crystal & case & theory & d(Cr-O) of the new bond, product [angstrom] \\
\hline
SiO2(101) surface (α-cristobalite) bearing 4.9 OH/nm² as single silanols & reaction O-H* + CrCp2 → O-Cr(C5H5)* + CpH (first ligand exchange), 1.63 nm² surface cell & r2SCAN+rVV10 & 1.89 \\